DFT results

Rb₂SeO₂F₄ (I4/mmm, #139) by CAM-B3LYP → theoretical lowest direct band-gap energy E_dir 8.422 eV